Calculated properties

perovskite-type SrZrO3, (001) epilayer, +2% equibiaxial strain, Pnma by LDA (remark: not checked against measurements) -> calculated bandgap 3.7 eV